Simulation summary

According to DFT (r2SCAN), the 193Ir Mössbauer spectrum of Ni4IrPd3 (space group I4/mmm, #139) has an electric quadrupole splitting at the iridium nucleus of 0.77 mm/s, an electric field gradient V_zz at Ir of 5.01 ×10²¹ V/m² and an electric field gradient asymmetry η at the iridium nucleus of 0.00.